Computed values

DFT (LDA) run on perovskite CaTiO3 with 2 Bi for Ca and 1 Ca vacancy in 8 formula units, lowest arrangement found, stress-free, space group Pm, pseudocubic axes a ≤ b ≤ c (remark: not checked against measurements; the perovskite cell's tilts and polarity may come from its cation order) finished: mean bond angle at the anions that join octahedra = 153.8 degrees, largest deviation of a cell angle from 90° = 1.1 degrees